CuRh₂Zr₃ (P4/mmm) | r2SCAN meta-GGA | absorption of a small sphere in water (400 to 700 nm): 21 μm²/μm³ | absorption of a small sphere in water (700 to 1350 nm): 4.3 μm²/μm³
ZnNi₇Sb₂As₂ (I4/mmm) | r2SCAN meta-GGA | absorption of a small sphere in water (400 to 700 nm): 17 μm²/μm³ | absorption of a small sphere in water (700 to 1350 nm): 3.5 μm²/μm³
Zn₃Ni₄Nb (R3̄m) | r2SCAN meta-GGA | absorption of a small sphere in water (400 to 700 nm): 12 μm²/μm³ | absorption of a small sphere in water (700 to 1350 nm): 5.0 μm²/μm³
GaAg₃Sr₄ (Pmm2) | r2SCAN meta-GGA | absorption of a small sphere in water (400 to 700 nm): 41 μm²/μm³ | absorption of a small sphere in water (700 to 1350 nm): 6.8 μm²/μm³
Pd₈Ge₂Se (C2/m) | r2SCAN meta-GGA | absorption of a small sphere in water (400 to 700 nm): 18 μm²/μm³ | absorption of a small sphere in water (700 to 1350 nm): 5.9 μm²/μm³
CaNi6B4 (P-3m1) | r2SCAN meta-GGA | absorption of a small sphere in water (400 to 700 nm): 20 μm²/μm³ | absorption of a small sphere in water (700 to 1350 nm): 7.0 μm²/μm³
Al₂Zn₃Sr₃ (Cmcm) | r2SCAN meta-GGA | absorption of a small sphere in water (400 to 700 nm): 21 μm²/μm³ | absorption of a small sphere in water (700 to 1350 nm): 5.6 μm²/μm³
Y2Pt6ZnB (R-3m) | r2SCAN meta-GGA | absorption of a small sphere in water (400 to 700 nm): 14 μm²/μm³ | absorption of a small sphere in water (700 to 1350 nm): 5.1 μm²/μm³
Y2RhAs2 (P63/mmc) | r2SCAN meta-GGA | absorption of a small sphere in water (400 to 700 nm): 17 μm²/μm³ | absorption of a small sphere in water (700 to 1350 nm): 9.3 μm²/μm³
CuNiFe₂ (Pmmm) | r2SCAN meta-GGA | absorption of a small sphere in water (400 to 700 nm): 16 μm²/μm³ | absorption of a small sphere in water (700 to 1350 nm): 5.5 μm²/μm³
CaAuSb (P63/mmc) | r2SCAN meta-GGA | absorption of a small sphere in water (400 to 700 nm): 13 μm²/μm³ | absorption of a small sphere in water (700 to 1350 nm): 2.0 μm²/μm³
GaIn₂Au₃ (Cmcm) | r2SCAN meta-GGA | absorption of a small sphere in water (400 to 700 nm): 10 μm²/μm³ | absorption of a small sphere in water (700 to 1350 nm): 3.1 μm²/μm³
AgCu₂Pd (Fm3̄m) | r2SCAN meta-GGA | absorption of a small sphere in water (400 to 700 nm): 24 μm²/μm³ | absorption of a small sphere in water (700 to 1350 nm): 4.8 μm²/μm³
NbZrHf₆ (Amm2) | r2SCAN meta-GGA | absorption of a small sphere in water (400 to 700 nm): 14 μm²/μm³ | absorption of a small sphere in water (700 to 1350 nm): 4.0 μm²/μm³
La₃Se₂S (P3̄m1) | r2SCAN+rVV10 | absorption of a small sphere in water (400 to 700 nm): 39 μm²/μm³ | absorption of a small sphere in water (700 to 1350 nm): 15 μm²/μm³
Sn₆Au₂Ir (Immm) | r2SCAN meta-GGA | absorption of a small sphere in water (400 to 700 nm): 15 μm²/μm³ | absorption of a small sphere in water (700 to 1350 nm): 4.1 μm²/μm³